First-principles data

compound  space group  case  method  remark  result
monoclinic cadmium mercury zinc sulfide (Cd₂Hg₃ZnS₆)  Cm  -  DFT (r2SCAN)  doubtful  ΔEf -0.51 eV/atom
Au2PbSb  P4/mmm  -  DFT (PBEsol)  -  V/N 23.7 Å³ per atom
orthorhombic Cs₂Li₂NiPdSe₄  Pmm2  -  DFT (r2SCAN)  -  me* 0.70 m₀
Ni3Si  Pm-3m  -  DFT (PBEsol)  -  V/N 10.4 Å³ per atom
trigonal In₂AlP₂As  P3m1  (0001) plane strained biaxially by -1.6%  LAK  doubtful  me* 0.14 m₀
monoclinic Fe₂Pt₂CuNi₂ intermetallic  C2/m  -  DFT (PBEsol)  -  electronic density of states near the Fermi level (within about 0.2 eV) 0.840 states/eV per atom; spin polarisation near the Fermi level -54.11 %; highest spin moment of any atom 2.765 μ_B
tetragonal CrIr₂Zn intermetallic  P4/mmm  -  SOGGA  -  θD^el 419.6 K
tetragonal W₂CoAg₄Cu intermetallic  P4/mmm  with the lattice vectors of W₂CoPt₄Cu  DFT (r2SCAN)  -  electronic density of states near the Fermi level (within about 0.2 eV) 0.687 states/eV per atom; spin polarisation near the Fermi level -42.84 %; highest spin moment of any atom 2.131 μ_B